Computed values

Calculations on the gas-phase reaction Sc(SiMe3)3 → Sc(SiMe3)2 + SiMe3 with a collision-limit estimate on r2SCAN-D4//PBE0-D3(BJ) (remark: not checked against measurements) yield a log10 of an upper bound on the high-pressure rate constant in s⁻¹ (200 °C) of -1.9, a log10 of an upper bound on the high-pressure rate constant in s⁻¹ (300 °C) of 1.9 and a log10 of an upper bound on the high-pressure rate constant in s⁻¹ (400 °C) of 4.6.
Calculations on the reaction in water of the HF2⁻ anion with the silicon nitride model compound Si(NH2)2F-NHSiH3 to break the Si–N bond (1 further explicit water, etchant at 1 mol/L, associative path) with LC-ωPBE-D3(BJ)/SMD//B3LYP-D4 (remark: this method missed its lab check; with so few waters the separated reactants lie too high, so the etchant seems too reactive) yield a Gibbs energy of the reactant complex relative to the separated reactants (25 °C) of 28.5 kJ/mol, a Gibbs energy of the first transition state relative to the separated reactants (Si-F forms and H transfer, 25 °C) of 49.0 kJ/mol, a Gibbs energy of the first intermediate relative to the separated reactants (adduct, 25 °C) of 27.7 kJ/mol, a Gibbs energy of the second intermediate relative to the separated reactants (adduct, 25 °C) of -9.4 kJ/mol, a Gibbs energy of the third transition state relative to the separated reactants (Si-F forms, 25 °C) of 40.4 kJ/mol and a Gibbs energy of the third intermediate relative to the separated reactants (adduct, 25 °C) of -7.5 kJ/mol.
Calculations on the reaction IrCp(CO)2* → Ir(cyclo[CCHCHCHCH])(CO)2* + H* on Si-terminated IrSi(011) (axes b < a < c) with optB88-vdW//rev-vdW-DF2 (remark: this method puts whole depositions too far uphill) yield a reaction energy (each species adsorbed separately) of -0.40 eV.
Calculations on a lone Cu adatom on the Sb-alloyed Mo(110) surface, with Sb in 25% of top-layer sites with r2SCAN+rVV10 (remark: a lower site may have been missed; the added element's arrangement is assumed) yield an energy change on exchange with a surface atom of -0.908 eV.
With r2SCAN+rVV10+SOC, we obtain for (Ti_MoV_S) pair in suspended monolayer 2H-MoS2 (remark: such values missed their lab check) a transition level above valence band (-1/-2) of 1.80 eV, a transition level below conduction band (-1/-2) of -0.07 eV and a transition level relative to the vacuum level (-1/-2) of -4.32 eV.
With LAK + Boltzmann transport with a constant relaxation time, we obtain for BaMo3Se3 in P63/m (r2SCAN structure) (remark: the same calculation in r2SCAN missed its lab check on Hall coefficients for a constant mean free path; the mean Hall coefficient's sign depends on the scattering that is assumed; may not be converged; so anisotropic that a polycrystal's value can lie far from the mean; numerically unsure, as it hardly conducts in one direction) an ordinary weak-field Hall coefficient at 295 K (negative if electron-like) (field along a) of -5.54 ×10⁻¹⁰ m³/C, an ordinary weak-field Hall coefficient at 295 K (negative if electron-like) (field along c) of 103 ×10⁻¹⁰ m³/C and an ordinary weak-field Hall coefficient at 295 K (negative if electron-like) (averaged over directions) of 30.6 ×10⁻¹⁰ m³/C.
Calculations on the etch reaction AlF3(s) + CH4(g) → AlF2(CH3)(g) + HF(g) of crystalline AlF3 in R-3c with RPBE//r2SCAN+rVV10 (remark: only r2SCAN+rVV10 has a lab check's verdict) yield an overall reaction energy per atom removed of 3.44 eV.
With PBEsol, we obtain for hexagonal LuPdAl in P-62m, #189 (remark: not checked against measurements; the lattice has imaginary phonons at 295 K in one or more functionals) a squared Drude plasma energy (along a) of 13.5 eV² and a squared Drude plasma energy (along c) of 33.0 eV².
With optB88-vdW//rev-vdW-DF2, we obtain for the reaction BHOC(CF3)(CHC(CF3)(O))* → hfac* + BH* on Ir(111) (hfac: hexafluoroacetylacetonate) (remark: not checked against measurements) a reaction energy (each species adsorbed separately) of 0.23 eV.
Calculations on interstitial Pt in wurtzite GaN in P63mc (net spin 0 μB at charge +2 and 1 μB at charge +1) with DD-r2SCAN (remark: a lower electronic state was found; such values missed their lab check) yield an emission width at 0 K (electron capture at charge +2) of 0.29 eV.
With transition-state theory on r2SCAN+rVV10, we obtain for the reaction C4H10O3P* + H2O → BuPO3H2 + OH* at a full inhibitor layer of butylphosphonic acid (bound by BuPO3H2 + OH* → PC4H10O3* + H2O; 3.3 per nm²) on amorphous HfO2 film surface with an areal OH density of 6.7/nm² (1.19 nm² slab cell, gas phase at 10 Pa) (remark: this method missed its lab check on layers' densities and losses; includes a rearrangement of the surface; one patch of a glass that a learned potential made; the loss may only thin the layer; the saddle may be that of another motion) a log10 of the net rate per site in s⁻¹, ignoring competing reactions (150 °C) of -16.1, a log10 of the net rate per site in s⁻¹, ignoring competing reactions (250 °C) of -11.2, a log10 of the net rate per site in s⁻¹, ignoring competing reactions (350 °C) of -7.9 and a log10 of the net rate per site in s⁻¹, ignoring competing reactions (450 °C) of -5.6.
With r2SCAN, we obtain for an O atom (bonded to 1 In, 1 Ga and 1 Zn at 1.82 to 2.15 Å) in a-In–Ga–Zn–O with cation ratio In:Ga:Zn = 2:1:2 (non-defective cell, melt-quench realization 4) (remark: such values missed their lab check; a learned potential made the glass) a quadrupole coupling C_Q of ¹⁷O of 6.04 MHz and a field-gradient asymmetry η of 0.18.